First-principles data

Mo1 P1 in I4_1md by r2SCAN meta-GGA → electronic density of states near the Fermi level (within about 0.2 eV) 0.554 states/eV per atom, average electron speed at the Fermi level 4.285 10⁵ m/s